DFT results

Crystal  Space group  Case  Theory  Remark  Result  measured
YNi2Ga3  P6/mmm  -  r2SCAN  -  atomic volume 15 A^3/atom  -
Al2Mg2BaN4  No. 8  -  r2SCAN  -  total magnetic moment per atom 0.0 μB per atom  -
Fe2Zn2OTe3  No. 115  -  r2SCAN  -  total magnetic moment per atom 0.0 μB per atom  -
VP2O7  No. 4  -  spin-polarised G0W0 from HSE06  -  separation between the conduction band edge and the lowest unoccupied d level in G₀W₀ starting from HSE06 0.00 eV  -
HgCd3Te4  I-42m  -  r2SCAN+rVV10  -  ρ_calc 6.28 g/cm³; energy above the convex hull of competing phases 3 meV per atom; cohesive energy of the solid 2.27 eV per atom  -
tetragonal InTlSe2  No. 140  -  r2SCAN+rVV10  -  modulus of elasticity in shear 16 GPa; Young's modulus (Y) 42 GPa  -
Bi5PbLa8  No. 82  -  r2SCAN+rVV10  -  heat of formation -1.1 eV per atom  -
ScCuBa2O4  No. 123  -  r2SCAN  -  total magnetic moment per atom 0.0 μB per atom  -
ordered Hg0.75Zn0.25S  No. 215  -  r2SCAN+rVV10  -  total magnetic moment per atom 0.0 μB per atom  -
HfTa3C4  Pm-3m  -  a learned potential, quasi-harmonic to first order, on a structure that the potential relaxed and DFT didn't  -  αL (directional avg., 300 K, ML potential) 5.5 ppm/°C; mean linear thermal expansion coefficient from 300 to 1000 K predicted by a machine-learning potential 6.5 ppm/°C; mean Grüneisen constant at 300 K using a machine-learned force field 1.91; MLIP-predicted isochoric thermal pressure coefficient at 300 K 5.13 MPa/K; axial thermal expansivity along a at T = 300 K using a machine-learned force field 5.5 ppm/°C; b-axis CTE at 300 K (ML potential) 5.5 ppm/°C  -
Mn2Be3B2  Cmmm  -  r2SCAN  -  atomic volume 8 A^3/atom  -
Co4MnGe6  No. 121  -  r2SCAN  -  heat of formation -0.1 eV per atom  -
Rh5BaAs3  No. 63  -  r2SCAN+DMFT at 600 K with a fixed double counting  -  relative DMFT spectral weight of the magnetic ions at the poorer gap edge (taken as 0 for no gap or a gap set by a wide band) 0.00 %  -
Ir4Fe (231) surface  No. 87  -  r2SCAN  -  work function Φ 5.0 eV  -
orthorhombic NiGdO3  -  -  r2SCAN+DMFT at 600 K  -  relative spectral weight of the magnetic ions at the poorer edge of that gap 0.00 %  -
VTcOF5·4H2O  No. 4  -  r2SCAN+U+rVV10  the magnetic order is undecided  max. atomic moment 1.39 μ_B; saturation magnetic polarisation Js 0.07 T; energy advantage of parallel spin alignment over the best alternative arrangement -36 meV per magnetic atom  -
NaK2Cl3  No. 164  -  TASK  -  calculated Eg^dir − Eg (TASK) 0.00 eV  -
ZrS3  No. 11  -  r2SCAN+rVV10  -  ρ_calc 3.72 g/cm³; energy above the convex hull of competing phases -92 meV per atom; cohesive energy of the solid 5.24 eV per atom  density 3.82 g/cm³
monoclinic LiBO2  -  -  r2SCAN  -  ρ_calc 2.24 g/cm³; energy above the convex hull of competing phases 16 meV per atom; cohesive energy of the solid 5.91 eV per atom  density 2.18 g/cm³
SnZrCu2  No. 194  -  r2SCAN  -  bulk modulus B 128 GPa  -
AlNi3Sc3  No. 63  -  r2SCAN  -  bulk modulus B 112 GPa  -
IrFe15  No. 221  -  r2SCAN  -  ρ_calc 8.94 g/cm³; energy above the convex hull of competing phases 0 meV per atom; cohesive energy of the solid 4.87 eV per atom; Fermi-level density of states 0.73 per eV per atom  -
Y4GeS3  No. 166  -  r2SCAN  -  bulk modulus B 84 GPa  -
defect chalcopyrite CdGa2Te4  I-4  (110) surface  r2SCAN+rVV10  may be polar  surface energy γ 0.5 J/m²  -
Pt3Fe5 (221) surface  No. 65  -  r2SCAN  -  surface energy γ 1.9 J/m²  -
CuNi3  No. 221  -  r2SCAN+DMFT at 600 K with a fixed double counting, paramagnetic  -  DMFT-calculated electronic gap of the paramagnet 0.0 eV; largest long-time local moment (z component, paramagnetic DMFT) 0.22 μ_B  -
Pt2SmSi2 (100) surface  No. 129  -  r2SCAN  -  surface energy γ 1.4 J/m²  -
Heusler TiCo2Si  -  -  r2SCAN  -  modulus of elasticity in shear 117 GPa; Young's modulus (Y) 299 GPa  -
V2TiC2  No. 71  -  r2SCAN  -  heat of formation -0.7 eV per atom  -
PtPd2Mg8  No. 71  -  r2SCAN  -  heat of formation -0.5 eV per atom  -
Cr2Fe5Li5O12  No. 5  -  r2SCAN  -  atomic volume 9 A^3/atom  -
NaH  Fm-3m  -  r2SCANh  -  total magnetic moment per atom 0.0 μB per atom  -